Simulation summary

r²SCAN with semicore states run on amorphous InGaZnO4 of low density (5.53 g/cm³), O atom (bonded to 2 In and 1 Ga at 1.84 to 2.13 Å), defect-free, quenched sample 4 (remark: such values missed their lab check; a learned potential made the glass) finished: quadrupole coupling C_Q of ¹⁷O = 4.56 MHz